anatase TiO$_2$(001) hydroxylated to 4.7 terminal OH groups/nm², C atom (in C4H12NSi; bonded to 3 H and C; one of 2 alike) of the adsorbed product of the step O-H* + SiH2(NEt2)2 → O-SiH2(NEt2)* + HNEt2, at a coverage of 0.78/nm² | r2SCAN on r2SCAN+rVV10 geometries (remark: the real surface's full reconstruction is left out; the product may have lower forms) | C Bader charge (ground state) 0.04 e | q$_{Bader}$(C) with the core hole (hole charge included) -1.08 e | increase in the adsorbate's Bader electron population with the core hole (an overestimate of the charge transfer) 0.07
bare monoclinic ZrO2(-111), C atom (in C4H9O; bonded to O and 3 C) of reacted tBuOH (split into C4H9O (on Zr) and H (on O)), coverage 0.75 per nm² | r2SCAN on r2SCAN+rVV10 geometries (remark: other products may be lower) | C Bader charge (ground state) 0.55 e | q$_{Bader}$(C) with the core hole (hole charge included) -0.53 e | increase in the adsorbate's Bader electron population with the core hole (an overestimate of the charge transfer) 0.16
hydroxylated α-Al$_2$O$_3$(0001) slab carrying 15.3 bridging OH groups per square nanometer of surface, C atom (in a molecule with no bond to the surface; bonded to 3 H and C; one of 3 alike) of intact adsorbed (2,4-dimethylpentadienyl)(ethylcyclopentadienyl)ruthenium, at a coverage of 0.73/nm² | r2SCAN on r2SCAN+rVV10 geometries | C Bader charge (ground state) 0.06 e | q$_{Bader}$(C) with the core hole (hole charge included) -1.11 e | increase in the adsorbate's Bader electron population with the core hole (an overestimate of the charge transfer) 0.05
bare TiN(100), C atom (in C5H5Ni; bonded to H, 2 C and Ni; one of 5 alike) of reacted NiCp2 (split into C5H5Ni (on N) and C5H5 (on Ti)), coverage 0.86 per nm² | r2SCAN on r2SCAN+rVV10 geometries (remark: other products may be lower) | C Bader charge (ground state) -0.13 e | q$_{Bader}$(C) with the core hole (hole charge included) -1.24 e | increase in the adsorbate's Bader electron population with the core hole (an overestimate of the charge transfer) 0.65 | spread of initial-state C 1s binding-energy shifts over like sites (maximum minus minimum) 0.27 eV
Mo(110) slab with a p(2×1) array of O adatoms in threefold-coordinated hollows (½ monolayer), C atom (bonded to 2 H and 2 C; one of 2 alike) of intact adsorbed tricarbonyl(1,3-cyclohexadiene)ruthenium, at a coverage of 0.89/nm² | r2SCAN on r2SCAN+rVV10 geometries (remark: a bond of the surface opens) | C Bader charge (ground state) 0.05 e
iridium dioxide [P4$_2$/mnm], interstitial carbon (C$_{i}$) diffusion, at rest C takes a site of O and pushes that atom out, at the highest saddle for diffusion along [001], C next to 2 O | DFT (r2SCAN) | C Bader charge 1.44 e | carbon atomic volume V from Bader partitioning 4.1 Å3
adsorbate-free cubic-phase TaN(100) with structural distortion, C atom (bonded to 2 H, N and C; one of 4 alike) of intact adsorbed Zr(NEtMe)4, at a coverage of 0.65/nm² | r2SCAN on r2SCAN+rVV10 geometries (remark: the thin slab distorts; the surface is metastable, as it has a lower form; the hole is probably overscreened in this small cell) | q$_{Bader}$(C) with the core hole (hole charge included) -0.73 e | increase in the adsorbate's Bader electron population with the core hole (an overestimate of the charge transfer) 0.56
pristine Ir(111), C atom (in C8H20N2Si; bonded to N and 3 C; C-N 1.49 Å, C-C 1.53 Å) of reacted SiH2(NHtBu)2 (split into C8H20N2Si (on Ir) and 2 × H (on Ir)), at a coverage of 0.63/nm² | r2SCAN on r2SCAN+rVV10 geometries (remark: other products may be lower) | C Bader charge (ground state) 0.41 e